First-principles data

| crystal | symmetry | theory | remark | ω_max(Γ) [1/cm] |
|---|---|---|---|---|
| orthorhombic HgBe₃S₂Se₂ | Pmm2, no. 25 | PBEsol | without LO-TO splitting | 593 |